Calculated properties

When the reaction In-O + H2 → In-H + H-O of one molecule with one In-O bond in glassy In2O3 (transition state, at a typical 2.11 Å In–O bond, attacked In bonded to 5 O, leaving O to 4 In at 99°, 117° and 126° to the bond) is calculated with r²SCAN+rVV10 (remark: a learned potential made the glass; other bonds change too; reducing the cations instead may be far more favourable), the attacked-In Bader charge is 1.88 e, the net Bader charge on the departing O is -1.24 e, the Bader charge on the attacking H atom of the molecule is -0.29 e and the q_Bader(transferred H) is 0.34 e.